DFT results

NaAlP2S6 [Fdd2] | r2SCAN | root-mean-square displacement of Na along one axis at 0 K 0.077 Å | root-mean-square displacement of Al along one axis at 0 K 0.055 Å | root-mean-square displacement of P along one axis at 0 K 0.048 Å | root-mean-square displacement of S along one axis at 0 K 0.057 Å
W₂Cr₃Mn [R-3m, rhombohedral] | r²SCAN + SOC | local orbital moment on Cr for spin quantisation along the a axis -0.006 μ_B
Co₃Ni₄Ir₂ [C2/m, monoclinic], 193Ir Mössbauer resonance | r2SCAN | Ir quadrupole splitting 0.38 mm/s | zz component of the Ir electric-field-gradient tensor in its principal axis system 2.16 ×10²¹ V/m² | electric field gradient asymmetry η at the iridium nucleus 0.95
Ba₆Os₂ON₆ [R-3, rhombohedral] | r2SCAN | magnitude of CQ(Os) 786 MHz | position of the highest-frequency peak in the osmium NQR spectrum 394 MHz
FeTa4S8 [P63/mmc] | r2SCAN | Curie point 154 K | mean-field ordering temperature 185 K | Curie-Weiss temperature θCW 185 K | magnon band width 45 meV
In4As3P [Pmm2], Cr on In's site, site 1b at 0 0.5 0.02 | HSE06 | (0/1-) defect level above the top of the valence band 0.46 eV | (0/1-) defect level below the bottom of the conduction band 0.18 eV
tetragonal lead titanium oxide, titanium-site niobium (Nb_Ti), in the growth environment that most promotes this defect | r²SCAN with HSE06 band edges (remark: further charges may be stable) | formation energy (charge +1, Fermi level at VBM) -1.79 eV | formation energy (charge 0, Fermi level at VBM) 1.14 eV
CrAl₄ [I4/m, tetragonal] | r²SCAN + SOC | magneto-crystalline anisotropy energy density K_MCA 0.012 MJ/m³ | magnetic anisotropy ΔE 0.0054 meV per magnetic atom
C6H8MnN2O4S [Cmcm] | r²SCAN + SOC | local orbital moment on Mn with [1 0.56 0] as the spin quantisation axis 0.002 μ_B | orbital moment per Mn atom (M ∥ c) 0.002 μ_B
SrCaMnF₆ [P312, trigonal] | r²SCAN + SOC | magneto-crystalline anisotropy energy density K_MCA 0.018 MJ/m³ | magnetic anisotropy ΔE 0.016 meV per magnetic atom
rhombohedral GeSb₂Te₄(0001) on top of orthorhombic Ag₂BaSnSe₄(010) | r²SCAN+rVV10 with HSE06 band edges (remark: this method missed its lab check) | CBM of GeSb₂Te₄ relative to Ag₂BaSnSe₄ -0.34 eV
NiRu₂IrAl₄ [R-3m, rhombohedral] | r2SCAN | zz component of the Ir electric-field-gradient tensor in its principal axis system -0.63 ×10²¹ V/m² | electric field gradient asymmetry η at the iridium nucleus 0.00 | magnitude of CQ(Ir) 12.3 MHz | position of the highest-frequency peak in the iridium NQR spectrum 6.17 MHz
orthorhombic inverse perovskite Ca₃SiO [Pnma, orthorhombic] | HSE06 + SOC | undoped c-axis Seebeck coefficient at 300 K -43 μV/K
Ca(HSeO₃)₂·H₂O [P-1, triclinic] | r2SCAN | polaron-renormalized electron effective mass 5.6 m_e
lanthanum-aluminum-oxygen glass (20 at.% La, 20 at.% Al and 60 at.% O), lanthanum-site bismuth (Bi_La), mean across sites | HSE06 (remark: this method failed its lab check; a learned potential made the glass) | (1+/0) defect level above the top of the valence band 0.84 eV | (1+/0) defect level below the bottom of the conduction band 4.42 eV | (0/1-) defect level above the top of the valence band 4.01 eV | (0/1-) defect level below the bottom of the conduction band 1.25 eV
Rb₂LaUSe₄ [P2/m, monoclinic] | r²SCAN+rVV10 shifted to the HSE06 gap | zero-frequency electronic refractive index 2.41 | refractive index at 589 nm 2.08 | long-wavelength Δn 0.379 | birefringence at a wavelength of 589 nm 0.261 | lowest photon energy with direct absorption coefficient α_dir ≥ 1 μm⁻¹ 1.18 eV